Calculated properties

Q: What does HSE06 on r2SCAN geometries give for lutetium-doped In2O3 (Ia-3) containing 9.5×10²⁰ cm⁻³ of substitutional Lu_In (3.12% of that sublattice) (neutral dopant in a periodic supercell, site coordinated by 6 O, undoped r2SCAN lattice parameters, site symmetry 2, without SOC) (remark: this method missed its lab check; another form is close in energy, and other methods may prefer it)?
A: The calculated shift in bandgap energy from the undoped to the doped crystal (host-like band edges) is 0.094 eV.

Q: What does DFT-r2SCAN give for GaN in the P63mc structure containing 9.2×10²⁰ beryllium impurities per cubic centimeter on 2.08% of the gallium lattice positions (without spin-orbit coupling, periodic arrangement of neutral dopant atoms, undoped bulk r2SCAN cell dimensions) (remark: the same calculation in HSE06 missed its lab check)?
A: The calculated shift in bandgap energy from the undoped to the doped crystal (host-like band edges) is 0.007 eV.

Task: estimate the DFT-r2SCAN result for As-doped 3C-SiC (F-43m, 4.5×10²⁰ cm⁻³, 0.926% of Si sites substituted) (without spin-orbit coupling, periodic arrangement of neutral dopant atoms, undoped bulk r2SCAN cell dimensions) (remark: the same calculation in HSE06 missed its lab check).
Answer: calculated shift in bandgap energy from the undoped to the doped crystal (host-like band edges) -0.009 eV

Task: estimate the LAK on r2SCAN geometries result for Ge (Fd-3m) with Ga on 1.85% of the Ge sites (8.1×10²⁰ cm⁻³) (periodic array of neutral dopants, at the undoped r2SCAN lattice, no spin-orbit coupling, conduction band edge taken at L) (remark: the same calculation in HSE06 missed its lab check).
Answer: calculated shift in bandgap energy from the undoped to the doped crystal (host-like band edges) -0.049 eV

Q: What does DFT-r2SCAN give for tetragonal SnO2 (P42/mnm) with 4.17% of the Sn atoms replaced by Ta (1.1×10²¹ cm⁻³) (without spin-orbit coupling, periodic arrangement of neutral dopant atoms, undoped bulk r2SCAN cell dimensions) (remark: the same calculation in HSE06 missed its lab check)?
A: The calculated shift in bandgap energy from the undoped to the doped crystal (host-like band edges) is 0.119 eV.

Task: estimate the LAK on r2SCAN geometries result for InAs (F-43m) with Mg replacing 1.56% of the In atoms (2.8×10²⁰ cm⁻³) (periodically arranged neutral impurities, cell dimensions from r2SCAN+rVV10 for the undoped crystal, no spin-orbit interaction) (remark: the same calculation in HSE06 missed its lab check).
Answer: calculated shift in bandgap energy from the undoped to the doped crystal (host-like band edges) 0.027 eV

Q: What does LAK on r2SCAN geometries give for Sn-doped 3C-SiC (F-43m, 4.5×10²⁰ cm⁻³, 0.926% of C sites substituted) (without spin-orbit coupling, periodic arrangement of neutral dopant atoms, undoped bulk r2SCAN cell dimensions) (remark: the same calculation in HSE06 missed its lab check; other states lie between the host-like edges)?
A: The calculated shift in bandgap energy from the undoped to the doped crystal (host-like band edges) is 0.058 eV.

Task: estimate the TASK on r2SCAN geometries result for Ge (Fd-3m) with B on 0.463% of the Ge sites (2.0×10²⁰ cm⁻³) (periodic array of neutral dopants, at the undoped r2SCAN lattice, no spin-orbit coupling, conduction band edge taken at L) (remark: the same calculation in HSE06 missed its lab check; the band edge that is followed isn't the host's outermost in this method).
Answer: calculated shift in bandgap energy from the undoped to the doped crystal (host-like band edges) -0.012 eV

Task: estimate the TASK on r2SCAN geometries result for β-Ga2O3 (C2/m) with Ge on 2.5% of the Ga sites (9.5×10²⁰ cm⁻³) (periodic array of neutral dopants, site beside 4 O, at the undoped r2SCAN lattice, site symmetry m, no spin-orbit coupling) (remark: the same calculation in HSE06 missed its lab check; another form is close in energy, and other methods may prefer it).
Answer: calculated shift in bandgap energy from the undoped to the doped crystal (host-like band edges) -0.106 eV

Task: estimate the DFT-r2SCAN result for R3m-phase InGaZnO4 doped on the Ga site at Ce/(Ce + Ga) = 11.1 at.% (1.4×10²¹ Ce atoms/cm³) (Ga and Zn on separate crystal planes, periodically arranged neutral dopants, cell fixed to the undoped r2SCAN one, spin-orbit interaction omitted) (remark: the same calculation in HSE06 missed its lab check; dopant states pin the Fermi level, so the carrier count is an estimate).
Answer: calculated shift in bandgap energy from the undoped to the doped crystal (host-like band edges) 0.109 eV

Q: What does TASK on r2SCAN geometries give for R3m-phase InGaZnO4 doped on the O site at F/(F + O) = 2.78 at.% (1.4×10²¹ F atoms/cm³) (crystal with Ga and Zn in separate layers, periodic array of neutral dopants, site beside 1 Ga and 3 Zn, at the undoped r2SCAN lattice, site symmetry m, no spin-orbit coupling) (remark: the same calculation in HSE06 missed its lab check; another form is close in energy, and other methods may prefer it)?
A: The calculated shift in bandgap energy from the undoped to the doped crystal (host-like band edges) is -0.002 eV.

Q: What does TASK on r2SCAN geometries give for InAs (F-43m) with Sn replacing 3.12% of the In atoms (5.6×10²⁰ cm⁻³) (periodically arranged neutral impurities, cell dimensions from r2SCAN+rVV10 for the undoped crystal, no spin-orbit interaction) (remark: the same calculation in HSE06 missed its lab check)?
A: The calculated shift in bandgap energy from the undoped to the doped crystal (host-like band edges) is -0.081 eV.

Q: What does LAK on r2SCAN geometries give for InAs (F-43m) with Si on 3.12% of the As sites (5.6×10²⁰ cm⁻³) (periodic array of neutral dopants, at the undoped r2SCAN+rVV10 lattice, no spin-orbit coupling) (remark: the same calculation in HSE06 missed its lab check)?
A: The calculated shift in bandgap energy from the undoped to the doped crystal (host-like band edges) is -0.002 eV.

Task: estimate the DFT-r2SCAN result for In-doped 3C-SiC (F-43m) with 6.25% of the Si sites substituted (3.0×10²¹ cm⁻³) (without spin-orbit coupling, periodic arrangement of neutral dopant atoms, undoped bulk r2SCAN cell dimensions) (remark: the same calculation in HSE06 missed its lab check).
Answer: calculated shift in bandgap energy from the undoped to the doped crystal (host-like band edges) -0.035 eV

Q: What does TASK on r2SCAN geometries give for InGaZnO4 (R3m) with Lu on 6.25% of the Zn sites (7.7×10²⁰ cm⁻³) (crystal with Ga and Zn in separate layers, periodic array of neutral dopants, at the undoped r2SCAN lattice, no spin-orbit coupling) (remark: the same calculation in HSE06 missed its lab check)?
A: The calculated shift in bandgap energy from the undoped to the doped crystal (host-like band edges) is 0.048 eV.

Q: What does LAK on r2SCAN geometries give for GaN in the P63mc structure containing 9.2×10²⁰ silicon impurities per cubic centimeter on 2.08% of the gallium lattice positions (without spin-orbit coupling, periodic arrangement of neutral dopant atoms, undoped bulk r2SCAN cell dimensions) (remark: the same calculation in HSE06 missed its lab check)?
A: The calculated shift in bandgap energy from the undoped to the doped crystal (host-like band edges) is -0.008 eV.